Task: estimate the r2SCAN with spin–orbit coupling result for Cs3BAs2 (C2/c).
Answer: ratio of electrical conductivity to relaxation time along the highest-conductivity axis at 900 K without doping 0.00012 ×10¹⁸ per Ω m s, undoped conductivity-to-relaxation-time ratio in the second most conductive principal direction at 900 K 7.7e-05 ×10¹⁸ per Ω m s and smallest eigenvalue of the σ/τ tensor at zero doping and 900 K 3.8e-05 ×10¹⁸ per Ω m s

Q: What does r2SCAN with spin–orbit coupling give for Al8C3N4 (R-3m) (remark: The undoped crystal's own electrons and holes change the coefficient by 10 μV/K or more up to 10²¹ per cm³ at 300 K, up to 10²¹ at 600 K and up to 10²¹ at 900 K, and the second set's often at heavier doping and lower temperature too. Those values, of which some even have their sign reversed, hang on the overlap, and on giving electrons and holes the same relaxation time. r2SCAN can close a real gap. HSE06 gives these bands no gap)?
A: The intrinsic electrical conductivity in the c direction divided by the relaxation time at 300 K is 0.043 ×10¹⁸ per Ω m s, the intrinsic electrical conductivity in the c direction divided by the relaxation time at 600 K is 0.043 ×10¹⁸ per Ω m s and the intrinsic electrical conductivity in the c direction divided by the relaxation time at 900 K is 0.043 ×10¹⁸ per Ω m s.

Task: estimate the r2SCAN with spin–orbit coupling result for Mg6CdZnO8 (magnesium cadmium zinc oxide) (P4/mmm).
Answer: ratio of a-axis electrical conductivity to relaxation time at 900 K without doping 2.2e-05 ×10¹⁸ per Ω m s and intrinsic electrical conductivity in the c direction divided by the relaxation time at 900 K 1e-05 ×10¹⁸ per Ω m s

Q: What does HSE06 with spin–orbit coupling give for MoCr2Si6 (molybdenum chromium silicide) (C222)?
A: The ratio of a-axis electrical conductivity to relaxation time at 600 K without doping is 0.00020 ×10¹⁸ per Ω m s, the ratio of a-axis electrical conductivity to relaxation time at 900 K without doping is 0.013 ×10¹⁸ per Ω m s, the intrinsic σ/τ along b at 600 K is 0.00017 ×10¹⁸ per Ω m s, the intrinsic σ/τ along b at 900 K is 0.011 ×10¹⁸ per Ω m s, the intrinsic electrical conductivity in the c direction divided by the relaxation time at 600 K is 0.00018 ×10¹⁸ per Ω m s and the intrinsic electrical conductivity in the c direction divided by the relaxation time at 900 K is 0.014 ×10¹⁸ per Ω m s.

Q: What does r2SCAN with spin–orbit coupling give for CuMo2SbO8 (C2/c) (remark: The undoped crystal's own electrons and holes change the coefficient by 10 μV/K or more up to 10¹⁹ per cm³ at 600 K and up to 10²⁰ at 900 K, and the second set's often at heavier doping and lower temperature too. Those values, of which some even have their sign reversed, hang on the gap, and on giving electrons and holes the same relaxation time. r2SCAN usually makes a gap too narrow. HSE06 gives these bands a gap of 1.51 eV; The holes are so heavy that they may hop rather than move in bands, which the calculation assumes)?
A: The smallest eigenvalue of the σ/τ tensor at zero doping and 600 K is 0.0019 ×10¹⁸ per Ω m s and the smallest eigenvalue of the σ/τ tensor at zero doping and 900 K is 0.030 ×10¹⁸ per Ω m s.

Q: What does r2SCAN with spin–orbit coupling give for KCuS (potassium copper sulfide) (Pnma)?
A: The ratio of a-axis electrical conductivity to relaxation time at 900 K without doping is 2.2e-05 ×10¹⁸ per Ω m s, the intrinsic σ/τ along b at 900 K is 0.00026 ×10¹⁸ per Ω m s and the intrinsic electrical conductivity in the c direction divided by the relaxation time at 900 K is 3.5e-05 ×10¹⁸ per Ω m s.

Q: What does HSE06 with spin–orbit coupling give for tetragonal CsPbBr3?
A: The ratio of a-axis electrical conductivity to relaxation time at 600 K without doping is 3.4e-06 ×10¹⁸ per Ω m s and the intrinsic electrical conductivity in the c direction divided by the relaxation time at 600 K is 4.9e-06 ×10¹⁸ per Ω m s.

Q: What does HSE06 with spin–orbit coupling give for Sn2Sb2Te5 (P-3m1)?
A: The intrinsic electrical conductivity divided by the relaxation time at 900 K is 2.5 ×10¹⁸ per Ω m s.

Task: estimate the HSE06 with spin–orbit coupling result for Sr2Zn2As3 (strontium zinc arsenide) (C2/m).
Answer: intrinsic electrical conductivity divided by the relaxation time at 300 K 1e-05 ×10¹⁸ per Ω m s

Task: estimate the r2SCAN with spin–orbit coupling result for BaSrCu2S2F2 (P4mm).
Answer: intrinsic electrical conductivity divided by the relaxation time at 900 K 4.4e-05 ×10¹⁸ per Ω m s

Task: estimate the HSE06 with spin–orbit coupling result for the Th-Ga compound ThGa2 (P6/mmm).
Answer: ratio of a-axis electrical conductivity to relaxation time at 300 K without doping 150 ×10¹⁸ per Ω m s, ratio of a-axis electrical conductivity to relaxation time at 600 K without doping 150 ×10¹⁸ per Ω m s, ratio of a-axis electrical conductivity to relaxation time at 900 K without doping 150 ×10¹⁸ per Ω m s, intrinsic electrical conductivity in the c direction divided by the relaxation time at 300 K 130 ×10¹⁸ per Ω m s, intrinsic electrical conductivity in the c direction divided by the relaxation time at 600 K 120 ×10¹⁸ per Ω m s and intrinsic electrical conductivity in the c direction divided by the relaxation time at 900 K 130 ×10¹⁸ per Ω m s

Q: What does r2SCAN with spin–orbit coupling give for Zn7P10 (zinc phosphide) (Fdd2)?
A: The intrinsic σ/τ along b at 900 K is 0.00021 ×10¹⁸ per Ω m s.

Q: What does HSE06 with spin–orbit coupling give for Bi2Se3 (P21/m)?
A: The intrinsic electrical conductivity divided by the relaxation time at 300 K is 1.6e-05 ×10¹⁸ per Ω m s.

Task: estimate the r2SCAN with spin–orbit coupling result for RbYTe2 (rubidium yttrium telluride) (P6_3/mmc).
Answer: intrinsic electrical conductivity divided by the relaxation time at 600 K 1e-05 ×10¹⁸ per Ω m s

Q: What does r2SCAN with spin–orbit coupling give for stibnite Sb2S3 (Pnma)?
A: The intrinsic electrical conductivity divided by the relaxation time at 600 K is 9.1e-06 ×10¹⁸ per Ω m s.

Q: What does r2SCAN with spin–orbit coupling give for Ni2W(CN)8 (I4/mcm) (remark: The undoped crystal's own electrons and holes change the coefficient by 10 μV/K or more up to 10¹⁸ per cm³ at 900 K, and the second set's often at heavier doping and lower temperature too. Those values hang on the gap, and on giving electrons and holes the same relaxation time. r2SCAN usually makes a gap too narrow)?
A: The intrinsic electrical conductivity in the c direction divided by the relaxation time at 900 K is 0.0056 ×10¹⁸ per Ω m s.